We ran r2SCAN+rVV10 on interstitial W in Mg3CdTe4 [P-43m] (an ordered alloy) (remark: this charge state isn't settled) and found that its Bader charge of the W atom in charge state +2 is 0.61 e and its Bader charge of the W atom in charge state +1 is 0.30 e.
We ran r2SCAN+rVV10 on W at an interstitial site (W_{i}) in rhombohedral antimony tritelluride and found that its Bader charge of the W atom in charge state 0 is 0.53 e.
When W substituting for Al (WAl) in ordered Ga0.75Al0.25P [P-43m] (atomically ordered alloy) is calculated with r2SCAN, the Bader charge of the W atom in charge state +1 is 1.16 e, the Bader charge of the W atom in charge state 0 is 1.03 e and the Bader charge of the W atom in charge state -1 is 0.89 e.
When interstitial W in Si2CN4 [Aea2] is calculated with r2SCAN, the Bader charge of the W atom in charge state +3 is 2.06 e, the Bader charge of the W atom in charge state +2 is 1.97 e, the Bader charge of the W atom in charge state +1 is 1.90 e, the Bader charge of the W atom in charge state 0 is 1.96 e, the Bader charge of the W atom in charge state -1 is 1.76 e and the Bader charge of the W atom in charge state -3 is 1.80 e.